LiScPtSi (lithium scandium platinum silicide) in #216, +2% equibiaxial strain in (001), other strain components zero by r2SCAN meta-GGA → mean distance to the nearest neighbour 2.712 Å, shortest distance from Si to its first shell of neighbours 2.712 Å, longest distance from Si to its first shell of neighbours 2.712 Å
Ga2S2Se in I41md by r2SCAN meta-GGA → lattice constant a 6.903 Å, lattice constant c 10.48 Å, density 3.759 g/cm³, mean distance to the nearest neighbour 2.302 Å
Hg4MgSTe4 in #119, (001) in-plane biaxial strain of +1.5% by N12 (remark: without LO-TO splitting) → top optical phonon 256 cm⁻¹
B2PbS6Zr in #148 by TASK → hole mass (harmonic mean over directions) 0.701 m_e
Ge2N2O in #139 by SevenNet-l3i5 (machine-learned potential) → energy of formation -0.33 eV per atom
TaRuGe in P-6m2 by r2SCAN meta-GGA → density 12.87 g/cm³, mean distance to the nearest neighbour 2.594 Å, lattice constant a 4.264 Å, lattice constant c 2.906 Å, mean distance from the Ta site to its 14 nearest neighbours 2.866 Å
Al4PAsSb2 in Cm by r2SCAN meta-GGA → hole mass (harmonic mean over directions) 0.238 m_e, highest zone-centre vibration of the computed cell 410.8 cm⁻¹
Al4Ga2N3P3 in #8 by r2SCAN meta-GGA (remark: doubtful: it includes the strain energy of another functional's geometry) → energy of mixing from Al2NP and Ga2NP in the R3m structure -2.540 meV/atom
Sr2Bi2O7 (strontium bismuth oxide) in #74, (010) in-plane biaxial strain of -1% by r2SCAN meta-GGA → volume 15.0 Å³ per atom
potassium trifluorostannate(II) (KSnF3) in #11 by r2SCAN+D3(BJ) (remark: doubtful: it includes the strain energy of another functional's geometry) → energy of formation -2.73 eV per atom
Ba3VSe5 in I4/mcm by HSE06 hybrid DFT → net moment 0.11 μB per atom
AsIn4P3 in #221, ε_[110] = +2%, uniaxial by DFT (PBEsol) → lowest optical phonon at the zone centre (negative if imaginary) 35.82 cm⁻¹
MgGa2PbN4 (magnesium gallium lead nitride) in #121 by DFT (PBEsol) → elastic constant C13 116.3 GPa, elastic constant C33 212.3 GPa, elastic constant C44 101.1 GPa, Poisson's ratio (Hill average) 0.290, longitudinal speed of sound in a polycrystal 5.921 km/s, transverse speed of sound in a polycrystal 3.221 km/s
CPSb2Ti4 in #164 by rVV10 → calculated band gap 0.00 eV
AgAsAuCs4P in #8 by DFT (PBEsol) → hole mass (harmonic mean over directions) 0.846 m_e, shear modulus (Hill average) 6.98 GPa, Young's modulus (Hill average) 18.66 GPa, highest zone-centre vibration of the computed cell 293.1 cm⁻¹, energy of mixing from Cs4Ag2PAs and Cs4Au2PAs in the Amm2 structure -1.038 meV/atom, Poisson's ratio (Hill average) 0.338
Sc-Mn-Pt compound ScMnPt2 in #139, same cell size and shape as TiMnPt2 by DFT (PBEsol) → net moment 0.98 μB per atom
Zr-Cu-Ag compound ZrCuAg in #129 by EAM (force field) → bulk modulus 89 GPa
CuGaSe2 in P-4m2 by HISS → calculated band gap 1.50 eV [lab value: CuGaSe2 (I-42d): band gap = 1.66 eV (bulk sample grown by CVD)]
Ba2IrH5 (barium iridium hydride) in #107 by HSE06 hybrid DFT → volume 16.4 Å³ per atom
chalcopyrite magnesium silicon diphosphide, ε_[110] = -1%, uniaxial by DFT (PBEsol) → energy relative to the unstrained cell 0.463 meV/atom, uniaxial stress, positive in tension -0.720 GPa
BaSr2NiO4 (barium strontium nickel oxide) in #15, P = 2.5 GPa by HSE06 hybrid DFT → volume 16.0 Å³ per atom
BaPtS (barium platinum sulfide) in #194 by mTASK → density of states within about 0.2 eV of the Fermi level 0.048 states/eV per atom
In3GaAl2Sb6 in P-4m2 by r2SCAN meta-GGA (remark: without LO-TO splitting) → top optical phonon 319 cm⁻¹
BaSrSn2N4 (barium strontium tin nitride) in #82, ε_[110] = +0.5%, uniaxial by vdW-DF-cx → energy relative to the unstrained cell -0.058 meV/atom, uniaxial stress, positive in tension 0.002 GPa
C4Cr2HfSi in #156 by HSE06 hybrid DFT → calculated band gap 0.00 eV
CuPt-type AgPd by r2SCAN meta-GGA → resistivity from phonons at 300 K (in the basal plane) 3.455 μΩ cm, resistivity from phonons at 300 K (along c) 2.209 μΩ cm, electron-phonon coupling constant λ 0.144, electrons' mean free path at 300 K 46.94 nm
KRhO2 (potassium rhodium oxide) in #160 by revTPSS → volume 12.8 Å³ per atom
In3Al2As2Sb3 in R3m by r2SCAN meta-GGA → energy of formation -0.28 eV per atom
Mo-Pt-Al compound MoPtAl2 in #123, (001) in-plane biaxial strain of -1% by PET-MAD-S 1.6 (machine-learned potential) (remark: without LO-TO splitting) → top optical phonon 384 cm⁻¹
Lu2Rh2Sb in Immm by r2SCAN meta-GGA → density 11.18 g/cm³, mean distance to the nearest neighbour 2.730 Å, lattice constant a 4.367 Å, lattice constant b 5.722 Å, lattice constant c 8.052 Å, mean distance from the Lu site to its 15 nearest neighbours 3.257 Å
O8Sb2ScY in #119 by HLE16 → mean electronic relative permittivity 3.810, long-wavelength refractive index (mean over directions) 1.952, birefringence (extraordinary less ordinary index) 0.172
TlZnRhI6 (thallium zinc rhodium iodide) in #149 by PET-MAD-S 1.6 (machine-learned potential) (remark: without LO-TO splitting) → top optical phonon 197 cm⁻¹